First-principles data

| crystal | symmetry | functional | magnetization M [Bohr magnetons per atom] |
|---|---|---|---|
| Br2 H1 K1 | #140 | HSE06 | 0.00 |
| F4 I1 Tl1 | #71 | r²SCAN+rVV10 | 0.00 |
| dihafnium silicide (Hf2Si) | #140 | PBEsol | 0.00 |
| ThBiSb | P4/nmm | r²SCAN+rVV10 | 0.00 |